{"formula": "As4 Cd1 Si2 Zn1", "sg": "I-4", "xc": "PBE0", "calculated smallest direct gap [eV]": 2.313, "shear modulus (Hill average) [GPa]": 41.51, "Young's modulus (Hill average) [GPa]": 104.6, "elastic constant C11 [GPa]": 113.3, "elastic constant C12 [GPa]": 50.58, "elastic constant C13 [GPa]": 55.25}
{"formula": "Mg1 Se1 Te1 Zn1", "sg": "Cc", "xc": "LDA", "calculated smallest direct gap [eV]": 1.758}
{"formula": "Cu2SnS3 (copper tin sulfide)", "sg": "Imm2", "xc": "HSEsol", "remark": "doubtful", "calculated smallest direct gap [eV]": 0.593}
{"formula": "Mg1 S4 Se1 Zn4", "sg": "R3m", "xc": "HISS", "calculated smallest direct gap [eV]": 3.427}